dimerized Si(100) slab (2×1 reconstruction, one terminal H per dimer atom), band of the bend of SiH bonded to three Si (10 modes per cell) at the reacting site before the step Si-H* + MoCl5 → Si-MoCl4* + HCl, 1.2 nm² surface cell | PBEsol (remark: not checked against measurements) | infrared band strength per cell for out-of-plane polarisation: 0.6 km/mol
OH-terminated α-cristobalite SiO2(101) with 4.9 single Si-OH groups per nm², band of the antisymmetric Ru-C stretch of CH bonded to two C and Ru (mixed with the skeletal bend at CH bonded to two C and Ru; one mode per cell) at the reacting site after the step O-H* + Ru(EtCp)(dmpd) → O-Ru(EtCp)* + Hdmpd (dmpd = 2,4-dimethylpentadienyl), 1.6 nm² surface cell | r2SCAN+rVV10 (remark: not checked against measurements; the product may have lower forms) | infrared band strength per cell for out-of-plane polarisation: 2.0 km/mol